DFT results

SrSbO2Cl in P21/m, (010) surface, 6.2 Å film; PBEsol; ionisation energy: 5.3 eV
Hg₂Zn₂STe₃ (010) in No. 8, 8.7 Å film; r²SCAN+D4; ionisation energy: 5.5 eV
InGaSe₃ in No. 12, two-dimensional crystal, 2 layers; HSE03; ionisation energy: 6.5 eV
CoTeBr in No. 12, two-dimensional crystal, 1 layer; optPBE-vdW; ionisation energy: 5.4 eV
Ge₂Bi₂Se₅ (010) in No. 8, 11.5 Å film; TM; ionisation energy: 4.7 eV
WMoS₂Te₂, neutral sulfur vacancy (VS) (next to 2 Mo and 1 W) in a sheet, 36-atom cell; HSE06 (remark: doubtful); ionisation energy: 4.4 eV
YTaO₄ (110) in No. 109, 9.8 Å film; HSE06; ionisation energy: 8.2 eV
Ag₂BiSbSe₄ (110) in No. 74, 8.6 Å film; PBEsol; ionisation energy: 4.5 eV
Hg3S2Se in Cc, (010) surface, 19.0 Å film; HSE06; ionisation energy: 5.9 eV
TlOCl in No. 59, two-dimensional crystal, 2 layers; HSEsol; ionisation energy: 8.4 eV
CdI2 in P-3m1, sheet, 3 layers; HSE03; ionisation energy: 6.9 eV
PdSeI₂ (100) in No. 2, 12.3 Å film; PBEsol; ionisation energy: 5.4 eV
HfZrSe3Te in C2/m, sheet, 2 layers; HSE06+D3; ionisation energy: 5.6 eV
Sr₂ZrO₄ (010) in No. 55, 10.2 Å film; HSE06; ionisation energy: 5.3 eV
BaCaCdSb₂ (100) in No. 36, 4.7 Å film; PBEsol; ionisation energy: 4.0 eV
Ca₄BiTe₂I (100) in No. 139, 12.7 Å film; r2SCAN; ionisation energy: 4.2 eV
PbHfO₃ (010) in No. 11, 5.1 Å film; TASK; ionisation energy: 5.6 eV
Pb₂GeBr₆ in No. 162, two-dimensional crystal, 2 layers; rVV10; ionisation energy: 6.8 eV
BaRuPtO₆ (11-20) in No. 149, 10.5 Å film; r2SCAN; ionisation energy: 5.6 eV
Ba₂Fe₂OSe₂F₂ (100) in No. 139, 4.1 Å film; HISS (remark: doubtful: this k-mesh is coarse for a metal); ionisation energy: 5.3 eV
Ba2MgF6, (100) film, about 8 Å thick (on the ordered crystal's own axes); PBEsol; ionisation energy: 7.3 eV
Zn₂VO₄ (100) in No. 12, 10.2 Å film; HSE06; ionisation energy: 6.6 eV
Pb₂CdSeTe₂ (110) in No. 12, 8.3 Å film; PBEsol; ionisation energy: 4.7 eV
AgZn₂BO₄ (100) in No. 121, 11.8 Å film; LDA; ionisation energy: 6.7 eV